Computed values

In2MnMoO6 [R3] by PET-OMat-S (machine-learned potential) => shear modulus (Hill average) 41.40 GPa, Young's modulus (Hill average) 113.2 GPa, elastic constant C11 225.5 GPa, elastic constant C12 142.5 GPa, elastic constant C13 96.81 GPa, elastic constant C33 176.2 GPa
monoclinic Ba2PtAs2 [C2/m] by PET-OMat-S (machine-learned potential) => shear modulus (Hill average) 22.08 GPa, Young's modulus (Hill average) 57.26 GPa, Poisson's ratio (Hill average) 0.297, longitudinal speed of sound in a polycrystal 3.318 km/s, transverse speed of sound in a polycrystal 1.784 km/s, elastic Debye temperature 191.6 K
triclinic Ag3AuCd2O8 [P-1] by MACE-MPA-0 (machine-learned potential) => shear modulus (Hill average) 35.46 GPa, Young's modulus (Hill average) 94.38 GPa, highest zone-centre vibration of the computed cell 542.9 cm⁻¹, energy of mixing from Ag2CdO4 and Au2CdO4 in the I41/a structure -3.335 meV/atom, Poisson's ratio (Hill average) 0.331, longitudinal speed of sound in a polycrystal 4.211 km/s
AgGaP2Se4S2 [C2] by MACE-MPA-0+D3(BJ) (machine-learned potential) => shear modulus (Hill average) 12.91 GPa, Young's modulus (Hill average) 33.91 GPa, highest zone-centre vibration of the computed cell 517.9 cm⁻¹, energy of mixing from AgGaP2S6 and AgGaP2Se6 in the C2 structure 5.216 meV/atom, Poisson's ratio (Hill average) 0.313
MgHgO2 [C2/c] by MACE-MPA-0 (machine-learned potential) => shear modulus (Hill average) 39.28 GPa, Young's modulus (Hill average) 103.0 GPa, Poisson's ratio (Hill average) 0.311, longitudinal speed of sound in a polycrystal 4.286 km/s, transverse speed of sound in a polycrystal 2.246 km/s, elastic Debye temperature 312.6 K
triclinic TaNb3Mo [P-1] by MACE-MPA-0 (machine-learned potential) => shear modulus (Hill average) 35.03 GPa, Young's modulus (Hill average) 99.32 GPa, Poisson's ratio (Hill average) 0.417, longitudinal speed of sound in a polycrystal 4.865 km/s, transverse speed of sound in a polycrystal 1.831 km/s, elastic Debye temperature 237.5 K
monoclinic Cs2Tl3I5 [C2/m] by PET-MAD-S 1.6+D3(BJ) (machine-learned potential) => shear modulus (Hill average) 4.80 GPa, Young's modulus (Hill average) 12.70 GPa, Poisson's ratio (Hill average) 0.324, longitudinal speed of sound in a polycrystal 1.874 km/s, transverse speed of sound in a polycrystal 0.957 km/s, elastic Debye temperature 87.85 K
YNi6Ge6 [P6/mmm] by PET-OMat-S (machine-learned potential) => shear modulus (Hill average) 51.72 GPa, Young's modulus (Hill average) 137.0 GPa, elastic constant C11 188.3 GPa, elastic constant C12 97.57 GPa, elastic constant C13 79.97 GPa, elastic constant C33 296.1 GPa